Computed values

- wurtzite GaN (P63mc), Li on Ga's site, charge 0, spin 1, about Cs symmetry: PBEsol on HSE06 geometries net spin on all the Ga atoms 0.01 electrons, net spin on all the Li atoms 0.04 electrons, net spin on all the N atoms 1.96 electrons
- monoclinic Ga2O3, zinc substituting for gallium, charge state 0, total spin 1/2, Ga site with CN = 4 (avg. Ga–O 1.84 Å), point group ≈ Cs: PBEsol on HSE06 geometries net spin on all the Ga atoms -0.01 electrons, net spin on all the O atoms 0.97 electrons, net spin on all the Zn atoms 0.04 electrons
- monoclinic ZnGaInO4 (P2/m, #10), interstitial hydrogen neighboring a zinc-on-gallium antisite, row-ordered Ga/Zn, q = +1, S = 1/2, approximately C1 symmetry: HSE06 hybrid DFT net spin on all the Ga atoms -0.01 electrons, net spin on all the H atoms 0.00 electrons, net spin on all the In atoms -0.01 electrons, net spin on all the O atoms 1.00 electrons, net spin on all the Zn atoms 0.02 electrons
- quartz (SiO2) (P3221, #154), nitrogen substituting for oxygen neighboring gallium substituting for silicon, defect charge -1, electron spin 1/2, point symmetry ~C1: DD-PBE0 on HSE06 geometries net spin on all the Ga atoms 0.00 electrons, net spin on all the N atoms 0.92 electrons, net spin on all the O atoms 0.06 electrons, net spin on all the Si atoms 0.02 electrons
- zincblende GaP, gallium self-interstitial, spin-1/2 center with charge 0, near-Cs symmetry: PBEsol on HSE06 geometries (remark: this charge is never the stable one; the state is in doubt) net spin on all the Ga atoms 0.63 electrons, net spin on all the P atoms 0.37 electrons